Simulation summary

When Sc5InN6 (Cmmm, No. 65) is calculated with MACE-MPA-0 (machine-learned potential), the B0 is 187 GPa.
When ZrSi5N8 (R-3m, No. 166) is calculated with SevenNet-l3i5+D3(BJ) (machine-learned potential), the B0 is 270 GPa.
We ran MACE-MPA-0 (machine-learned potential) on HfNb2O6 (C222, No. 21) and found that its B0 is 50 GPa.
We ran PET-OMat-S (machine-learned potential) on Ni3Sn2Bi2 (C2/m) and found that its B0 is 80 GPa.
We ran MACE-MPA-0 (machine-learned potential) on Nb2CSb MAX phase and found that its B0 is 195 GPa.
When ordered Si0.5Ge0.5O2 (Cmmm, No. 65) is calculated with MACE-MPA-0 (machine-learned potential), the B0 is 246 GPa.
When BaSrCuO3 (Imm2, No. 44) is calculated with SevenNet-0+D3(BJ) (machine-learned potential), the B0 is 94 GPa.
When Mo (Im-3m) is calculated with AM05, the B0 is 283 GPa. As measured, it has a bulk modulus of 259.77 GPa (cubic, 298 K).